DFT results

| crystal | symmetry | system | functional | result |
|---|---|---|---|---|
| IrCoAl2 | I4/mmm | - | GGA-PBEsol | electronic density of states near the Fermi level (within about 0.2 eV) 0.388 states/eV per atom |
| RuCo$_3$Si$_4$ | #146 | under uniaxial strain of -3% in the [1$\bar{1}$00] direction | GGA-PBEsol | electronic density of states near the Fermi level (within about 0.2 eV) 0.604 states/eV per atom; spin polarization P close to the Fermi level -27.80 %; largest atomic spin magnetic moment 0.246 μB; E(ε) − E(0) 9.817 meV per atom; σ (uniaxial, tension positive) -9.486 GPa |
| ZrRuSi | P-62m | - | LDA | electronic density of states near the Fermi level (within about 0.2 eV) 0.462 states/eV per atom |
| cubic Laves phase HfMo$_2$ | - | - | LDA | electronic density of states near the Fermi level (within about 0.2 eV) 0.511 states/eV per atom |
| TaSiCSn | #25 | (001) biaxial strain, ε = -1.6% | GGA-PBEsol | electronic density of states near the Fermi level (within about 0.2 eV) 0.482 states/eV per atom; Fermi velocity averaged over the Fermi surface 4.264 10⁵ m/s; average in-plane normal stress (+ tensile, − compressive) -4.076 GPa |
| Ag$_3$Cd$_3$Sn$_2$ | #25 | strained +1.5% in shear between [001] and [100] | PBE+D3 | electronic density of states near the Fermi level (within about 0.2 eV) 0.312 states/eV per atom |
| Ni$_3$PdInBi | #156 | - | GGA-PBEsol | electronic density of states near the Fermi level (within about 0.2 eV) 0.643 states/eV per atom; polarization-averaged intraband plasma energy 4.523 eV; ħω_p,ab 4.972 eV; c-axis Drude plasma frequency 3.453 eV; mean ρ$_0$ × λ over crystal directions 10.42 10⁻¹⁶ Ω m²; ρλ perpendicular to the c-axis 8.796 10⁻¹⁶ Ω m² |
| 1T-CrS$_2$ | - | - | rVV10 | electronic density of states near the Fermi level (within about 0.2 eV) 0.670 states/eV per atom; Fermi velocity averaged over the Fermi surface 2.708 10⁵ m/s; spin polarization P close to the Fermi level 83.96 %; largest atomic spin magnetic moment 2.199 μB |